Q: What does HSE06 give for 2 H at a regular As–As bond near the interface of Al$_{2}$O$_{3}$ on In$_{0.5}$Ga$_{0.5}$As(001) with an As-terminated surface (1.2 Å from interface 2 on the In$_{0.5}$Ga$_{0.5}$As side, bottom As-terminated In$_{0.5}$Ga$_{0.5}$As(001) surface in contact with Al$_{2}$O$_{3}$) (remark: one site in one model; a lower state of another sort isn't counted; not checked against measurements)?
A: The binding energy (positive if bound) relative to 2 separate atoms of interstitial H 9.1 Å into the In0.5Ga0.5As (Fermi level at the VBM of In0.5Ga0.5As) is 1.70 eV, the binding energy (positive if bound) relative to 2 separate atoms of interstitial H 9.1 Å into the In0.5Ga0.5As (Fermi level at mid-gap of In0.5Ga0.5As) is 2.22 eV and the binding energy (positive if bound) relative to 2 separate atoms of interstitial H 9.1 Å into the In0.5Ga0.5As (Fermi level at the CBM of In0.5Ga0.5As) is 2.74 eV.